DFT results

compound & theory & surface energy γ [J m⁻²] & Δμ at which the surface clears [eV] & mean surface stress [N/m] & distance in μ from phase coexistence [eV] & E$_{seg}$ [eV] \\
\hline
Bi in Si(001) under +2% strain exposed to Sb at Δμ_Sb = −0.52 eV & LDA & 0.966 & -0.942 & 0.253 & 0.41 & -1.66 \\